Simulation summary

a 6-layer stack of BN in Ab Bc Ab Ca Ab Bc stacking, sites lettered from the bottom, anions in capitals by DFT (LDA) (remark: not checked against measurements; the LDA lacks long-range dispersion) => interlayer adhesion energy per interface 10.28 meV/Å²
gaseous GeH2(AsH3), name: (arsine)dihydridogermanium by binary-encounter-Bethe (BEB) theory on G0W0 levels//ωB97X-D3(BJ) (remark: this method missed its lab check) => maximum total electron-impact ionization cross section 10.9 Å²
sapphire (Al2O3), vacancy-La pair (V(O)–La(Al)), in its lowest form at each charge by DFT (r2SCAN) (remark: not checked against measurements) => defect relaxation volume in charge state +1 at E_F = E_VBM 14.2 Å³, relaxation volume ΔV_rel of the +1 charge state, Fermi energy at the conduction band edge 22.1 Å³
non-crystalline In-Zn oxide of metal composition In:Zn = 5:1, Zn atom (bonded to 4 O; 2.34 Å from the defect) at interstitial H (charge +1; as a hydroxyl; nearest metals Zn at 2.3 Å, Zn at 2.3 Å, In at 2.5 Å, In at 2.6 Å and In at 2.7 Å) by HSE06 on r²SCAN geometries (remark: such values missed their lab check; a learned potential made the glass) => ⁶⁷Zn quadrupole coupling C_Q (eQV_zz/h) 17.2 MHz
aqueous Al-N scission with F⁻ as the etching species (Al(NH2)2(NH3)-NHAl(NH2)2(NH3) cluster for AlN), 3 further explicit waters, etchant at 1 mol/L, a path on which the metal first binds the new group by LC-ωPBE-D3(BJ)/SMD//B3LYP-D4 (remark: this method missed its lab check; includes the metal's uptake of water; the metal may hold too few waters; forms with a further bridge, which can be much lower, were left out) => Gibbs free energy of association of the separated reactants into the reactant complex at 25 °C -121.4 kJ/mol, G(TS1) − G(separated reactants) for Al–F formation at 25 °C -58.4 kJ/mol, Gibbs free energy of the first intermediate (bond intact, new non-water ligand on the metal) relative to the separated reactants at 25 °C -115.8 kJ/mol, TS2 free energy referenced to the free reactants (H-transfer step, T = 25 °C) -80.6 kJ/mol, relative Gibbs energy ΔG of INT2 (bond uncleaved, incoming non-water group bound to the metal, 25 °C, separated reactants as zero) -98.8 kJ/mol, G(TS3, Al-N breaking) − ΣG(isolated reactants) at 25 °C -72.0 kJ/mol
SiO2 layer on Si0.75Ge0.25(110) strained to match silicon in-plane, Si dangling bond (backed by three Si, a centre of the Pb family) with added O near the interface, 0.8 Å into the Si0.75Ge0.25 from interface 2 by HISS (remark: one site in one model; a lower structure may be missing; the passivant also bonds to other atoms; the defect moves or rebonds away from this site; the same calculation in HSE06 missed its lab check) => thermodynamic charge-state transition energy (+1/0) from the valence band top of Si0.75Ge0.25 0.41 eV
the reaction Al(CH3)2Cl2* → Al(CH3)Cl2* + CH3* on Al-terminated D023-ZrAl3(110) by rev-vdW-DF2 (remark: this method puts whole depositions too far uphill) => ΔE_rxn (species adsorbed separately) -0.44 eV
wet-etch step in which aqueous HF cleaves the Si-H bond on silicon (modeled as the cluster Si(SiH3)3-H), 2 further explicit waters, etchant at 1 mol/L, associative path by PBE0-D3(BJ)/SMD//B3LYP-D4 (remark: this method missed its lab check) => Gibbs free energy of association of the separated reactants into the reactant complex at 25 °C 30.1 kJ/mol, ΔG(INT) vs. separated reactants (adduct, 25 °C) 112.7 kJ/mol, G_rel of TS2 (Si-H scission, 2 H transfers, T = 25 °C, isolated reactants as zero) 125.5 kJ/mol, G(product complex) − G(separated reactants) at 25 °C -6.6 kJ/mol
ZrC in Fm-3m, Li hopping between interstitial positions by PBEsol on r²SCAN geometries (remark: not checked against measurements) => E_m (3D) 1.46 eV, solution energy at the highest saddle point, relative to bulk Li 4.68 eV
a single Bi adatom at a close-packed step of Pt(100) by transition-state theory on PBEsol with r²SCAN+rVV10's prefactor (remark: the same calculation in r2SCAN+rVV10 missed its lab check on barriers) => jump rate per path over the step edge to the lower terrace at 25 °C 1.1e-08 s⁻¹, jump rate per path over the step edge to the lower terrace at 100 °C 0.00013 s⁻¹, jump rate per path over the step edge to the lower terrace at 250 °C 5.4 s⁻¹, jump rate per path over the step edge to the lower terrace at 400 °C 2000 s⁻¹
HfO2 in Pca2_1, O-O pair (O(i)–O(i)), charge -1, spin 1/2, about C1 symmetry by DD-PBE0 on HSE06 geometries (remark: this charge is never the stable one; the electron may be partly the host's own) => integrated spin density summed over all Hf sites -0.01 electrons, integrated spin density summed over all O sites 1.01 electrons
Si0.5Ge0.5(100)-(2×1), with one H on each dimer atom, reaction Si-H* + SiH2(NEt2)2 → Si-SiH2(NEt2)* + HNEt2 (ligand exchange on a hydrogen-ended surface), 1.22 nm² cell by r²SCAN+rVV10 (remark: one random arrangement of the alloy; the saddle covers only part of the step) => ZPE correction to the activation barrier, relative to the adsorbed state 0.12 eV, zero-point vibrational contribution to the energy of the activated complex, relative to the separated reactants 0.12 eV